DFT results

Formula  System  Method  Remark  Result
OH-covered m-HfO2(-111) (terminal hydroxyls: 2.3 nm⁻², bridging hydroxyls: 2.3 nm⁻²)  reaction O-H* + MoO2Cl2 → O-MoO2Cl* + HCl at a full inhibitor layer of butanethiol (bound by BuSH + OH* → C4H9S* + H2O; 3.8 per nm²), 10 Pa gas pressure, 1.31 nm² cell  transition-state theory on r2SCAN+rVV10  not checked against measurements; from a constrained structure, not a true saddle; the inhibitors move aside, over an unknown barrier; the products lie above the transition state; the separated products may be too high; with estimated vibrations  log10 of the net rate per site in s⁻¹ at 250 °C, ignoring competing reactions -5.8; log10 of the net rate per site in s⁻¹ at 400 °C, ignoring competing reactions -4.2; log10 of the net rate per site in s⁻¹ at 550 °C, ignoring competing reactions -3.1
pristine TiN(100)  reaction Mo(cht)(CO)3 → Mo(cht)(CO)2* + CO* (and then CO leaves to the gas; Mo(cht)(CO)3 = tricarbonyl(cycloheptatriene)molybdenum) at a full inhibitor layer of ethanol (bound by EtOH → C2H5O* + ½ H2; 6.7 per nm²), 10 Pa gas pressure, 1.78 nm² cell  transition-state theory on r2SCAN+rVV10  not checked against measurements; with estimated vibrations  Arrhenius activation energy for product desorption into the gas phase at 250 °C 0.31 eV; log10(ν_des / s⁻¹) of the gaseous product at 250 °C 15.8; log10 of the desorption rate constant of the gaseous product in s⁻¹ at 250 °C 12.9
bare Ru(0001) slab  reaction RuO4 → RuO4* (between the inhibitors) at a full inhibitor layer of ethanethiol (bound by EtSH → C2H5S* + ½ H2; 6.3 per nm²), 10 Pa gas pressure, 1.57 nm² cell  transition-state theory on rev-vdW-DF2//r2SCAN+rVV10  not checked against measurements; each molecule is taken to wait as the bound ion; from a constrained structure, not a true saddle; the adsorbed precursor is ionized, so this holds only at about one per cell; the inhibitors move aside, over an unknown barrier; the top may be a constrained point on the way into the layer; with estimated vibrations  log10(k/s⁻¹) from the adsorbed state at 250 °C 1.4
bare WC(0001) with W termination  reaction [C6H6N]* + Ru(tmm)(CO)3 → [C6H6N]Ru(tmm)(CO)2* + CO (Ru(tmm)(CO)3 = tricarbonyl(trimethylenemethane)ruthenium) at a full inhibitor layer of aniline (bound by aniline → C6H6N* + ½ H2; 3.4 per nm²), less one molecule per cell,, 10 Pa gas pressure, 0.88 nm² cell  transition-state theory on optB88-vdW//r2SCAN+rVV10  not checked against measurements; from a constrained structure, not a true saddle; the layer has a lower form; with estimated vibrations  log10(k/s⁻¹) from the adsorbed state at 250 °C -10.6
bare W(110) slab  reaction [C4H9S]* + Mo(C6H6)2 → [C4H9S]Mo(C6H6)* + C6H6 at a full inhibitor layer of butanethiol (bound by BuSH → C4H9S* + ½ H2; 6.1 per nm²), less one molecule per cell,, slab cell with a surface area of 1.48 nm²  r2SCAN+rVV10  the reference layer relaxed to a lower form  qB(reacting S, TS) from Bader charge analysis -0.63 e; qB(reacting Mo, TS) from Bader charge analysis 0.50 e
bare Cu(111) slab  reaction Ru(tmm)(CO)3 → Ru(tmm)(CO)2* + CO* (Ru(tmm)(CO)3 = tricarbonyl(trimethylenemethane)ruthenium) at a full inhibitor layer of p-toluidine (bound by toluidine → C7H8N* + ½ H2; 4.0 per nm²), less one molecule per cell,, 10 Pa gas pressure, 1.48 nm² cell  transition-state theory on rev-vdW-DF2//r2SCAN+rVV10  not checked against measurements; from a constrained structure, not a true saddle; the inhibitors move aside, over an unknown barrier; the top may be a constrained point on the way into the layer; with estimated vibrations  Arrhenius activation energy Ea with the adsorbed state as initial state, T = 250 °C 0.75 eV; log10(k/s⁻¹) from the adsorbed state at 250 °C 4.8; log10(k_rev/s⁻¹) at 250 °C 5.2; base-10 logarithm of the per-site forward rate in s⁻¹ at 250 °C, assuming no reverse reaction -4.4
Si(100)-(2×1), with one H on each dimer atom, carrying the product of Ru(PhEt)(Et-chd) → Ru(PhEt)* + Et-chd  H2 adsorbed, 1.18 nm² cell  r2SCAN+rVV10  not checked against measurements; the precursor's own reaction is doubtful  molecular E_ads, negative for exothermic adsorption -0.08 eV
bare Mo(110) slab  reaction C3H9Si* → CH3* + C2H6Si* at a full inhibitor layer of (diethylamino)trimethylsilane (bound by SiMe3(NEt2) → C4H10N* + SiC3H9*; 1.3 per nm²), slab cell with a surface area of 1.54 nm²  r2SCAN+rVV10  this method missed its lab check on layers' densities and losses; the products may lie far above their lowest places  reaction energy excluding product desorption 0.04 eV